DFT results

- Tl2BiF5 [C2]: r²SCAN magnetic moment 0.0 μB/atom